Simulation summary

PBEsol run on HfZr2TiO8 (I-4), +1% biaxial strain in the (001) plane finished: volume = 11.0 Å³/atom